Computed values

* calcium zirconium nitride (CaZrN2) (R-3m, rhombohedral), in the SrZrN2 lattice: evGW0@r2SCAN calculated band gap 1.3 eV
* Ta-Nb-Mo-W compound Ta8Nb2MoW (I4/mmm, tetragonal): SG4 near-Fermi-level density of states (DOS, window half-width ≈ 0.4 eV) 1.160 states/eV per atom
* Co-Ru-Al compound Co4Ru3Al (Cm, monoclinic), in the Co4Cu3Al lattice: PBEsol total magnetic moment per atom 0.4 μ_B/atom
* V-W-Mn compound V2WMn2 (R-3m, rhombohedral): PBEsol elastic stiffness coefficient c33 402.0 GPa, elastic stiffness coefficient c44 129.1 GPa, polycrystalline Poisson's ratio ν (Hill average) 0.309, isotropic aggregate V_P 6.274 km/s, transverse sound velocity v_t of the polycrystalline aggregate 3.301 km/s, elastic-constant Debye temperature T_D 475.3 K